DFT results

Compound; System; Method; Remark; Surface stress along the cell's 4.77 Å edge (positive if tensile) [N/m]; Surface stress perpendicular to the cell's 4.77 Å edge (positive if tensile) [N/m]; Magnitude of the shear surface stress along the cell's 4.77 Å edge [N/m]
freestanding (100)-oriented film of GeO2 in the α-PbO2 structure (Pbcn, 6 cation layers thick); Miller indices referred to a 4.3 × 5.3 × 4.8 Å cell, 1 H2O adsorbed per 25 Å² surface cell on each side; r²SCAN+rVV10; not checked against measurements; -2.95; -0.96; 0.00